DFT results

- PbTi₄O₉ in C2, #5: r2SCAN bulk elastic modulus 86 GPa
- ScSeCl in Pmmn, #59, in the unit cell of ScSCl: rev-vdW-DF2 bulk elastic modulus 47 GPa
- CsCuSe in Cmcm, #63: r2SCAN bulk elastic modulus 16 GPa
- Sr₃Bi₂ in R3̄c, #167: PET-MAD-S 1.6 (machine-learned potential) bulk elastic modulus 27 GPa
- BaLa₂Fe in R3̄m, #166: PET-OMat-S (machine-learned potential) bulk elastic modulus 18 GPa
- HfZrGe₂O₈ in C2/m, #12: r2SCAN bulk elastic modulus 235 GPa
- Mg₂Nb₂Sc in I4/mmm, #139, in the unit cell of Mg₂Hf₂Sc: r2SCAN bulk elastic modulus 52 GPa
- Fe3Co4Pt3 in P3m1: EAM (force field) bulk elastic modulus 180 GPa
- La₂TiN₂Se₂ in I4/mmm, #139: PBEsol bulk elastic modulus 106 GPa
- Ir7In in Fm-3m: SG4 bulk elastic modulus 342 GPa
- O1-NiO₂ in P3̄m1, #164, initial symmetry C2/m: rev-vdW-DF2 bulk elastic modulus 74 GPa
- Ti2ZrC in P63/mmc, on the lattice of Ti2AlC: PET-OMat-S (machine-learned potential) bulk elastic modulus 179 GPa
- TiHfTaSe₆ in P3m1, #156: r2SCAN+rVV10 bulk elastic modulus 38 GPa
- Sc2PSbO8 in Cmmm: r2SCAN bulk elastic modulus 213 GPa
- CuAg₃C₄N₄S₄ in P1, #1: PET-OMAD-S (machine-learned potential) bulk elastic modulus 17 GPa
- Fe₄CoPd₂Ni in P4/mmm, #123: EAM (force field) bulk elastic modulus 153 GPa
- BaTaO3 in Pm-3m: WC bulk elastic modulus 197 GPa
- Pb₃SnTe₄ in Cmmm, #65: PBEsol bulk elastic modulus 45 GPa
- TaAg₃ in P6̄m2, #187: HSE06 bulk elastic modulus 117 GPa
- C₅H₄Br₂OS₂ in C2/c, #15: r2SCAN+D3(BJ) bulk elastic modulus 12 GPa
- MoAu3 in R-3m: PBEsol bulk elastic modulus 198 GPa
- C₄H₂₀B₄Br₂N₂O₆ in P1̄, #2, at p = 3 GPa: HSE06+D3(BJ) bulk elastic modulus 29 GPa
- Ga₄PAsSb₂ in I4̄2m, #121: PET-OMat-S (machine-learned potential) bulk elastic modulus 53 GPa
- Ca₈Pd in Fm3̄m, #225: HSE06 bulk elastic modulus 19 GPa
- B₄SbAs₃ in P4̄3m, #215: GFN1-xTB (tight binding) bulk elastic modulus 146 GPa
- MgGeTeO6 in P312, on the lattice of CdGeTeO6: r2SCAN bulk elastic modulus 80 GPa
- ZrTaV₄ in Cm, #8: PET-OMAD-S (machine-learned potential) bulk elastic modulus 150 GPa
- Ba₃CaTi₄O₁₀ in I4/mmm, #139: r2SCAN bulk elastic modulus 133 GPa
- Au₆InO₈ in Fm3̄m, #225: MACE-MPA-0 (machine-learned potential) bulk elastic modulus 107 GPa
- YIrH6 in R-3m: PET-OMat-S (machine-learned potential) bulk elastic modulus 74 GPa
- Mn₅Ga₂Al in I4/mmm, #139: rVV10 (remark: not the ground state) bulk elastic modulus 153 GPa
- ScHfP₂ in R3̄m, #166: PBEsol bulk elastic modulus 128 GPa